First-principles data

TaVNiB<sub>2</sub> (Imm2)
functional: DFT (r2SCAN)
shear modulus: 198 GPa
Young's modulus: 482 GPa

LiRu<sub>7</sub>Rh<sub>4</sub> (P-6m2)
functional: DFT (r2SCAN)
shear modulus: 123 GPa
Young's modulus: 316 GPa

KCoMn2O6 (Cmcm)
functional: r2SCAN+U
shear modulus: 38 GPa
Young's modulus: 98 GPa

Mg<sub>3</sub>Ti<sub>2</sub>AlB<sub>12</sub> (P6mm)
functional: DFT (r2SCAN)
shear modulus: 156 GPa
Young's modulus: 367 GPa

NbMnB<sub>4</sub> (P6/mmm)
functional: DFT (r2SCAN)
shear modulus: 177 GPa
Young's modulus: 418 GPa

Cs2AgSbTe4 (Fddd)
functional: DFT (r2SCAN)
shear modulus: 5 GPa
Young's modulus: 12 GPa

MnFeNS (Pna21)
functional: DFT (r2SCAN)
shear modulus: 32 GPa
Young's modulus: 87 GPa

CuNi<sub>3</sub>O<sub>4</sub> (Cmmm)
functional: r2SCAN+U
shear modulus: 90 GPa
Young's modulus: 235 GPa

BiNiO<sub>3</sub> (P2<sub>1</sub>/c)
functional: DFT (r2SCAN)
shear modulus: 59 GPa
Young's modulus: 155 GPa

CsCuO(O2) (P21/c)
functional: r2SCAN+U
shear modulus: 6 GPa
Young's modulus: 15 GPa

Ti<sub>4</sub>NbN<sub>5</sub> (I4/m)
functional: DFT (r2SCAN)
shear modulus: 192 GPa
Young's modulus: 475 GPa

Na<sub>2</sub>TaWO<sub>6</sub> (R32)
functional: DFT (r2SCAN)
shear modulus: 90 GPa
Young's modulus: 225 GPa

Zr4N3 (P4/mmm)
functional: DFT (r2SCAN)
shear modulus: 87 GPa
Young's modulus: 230 GPa

Zn3WS4 (P-43m)
functional: DFT (r2SCAN)
shear modulus: 30 GPa
Young's modulus: 80 GPa

Na<sub>3</sub>Li<sub>8</sub>Er<sub>3</sub>O<sub>10</sub> (C2/c)
functional: DFT (r2SCAN)
shear modulus: 74 GPa
Young's modulus: 179 GPa

RuI<sub>2</sub> (P-3m1)
functional: r2SCAN+rVV10
shear modulus: 20 GPa
Young's modulus: 50 GPa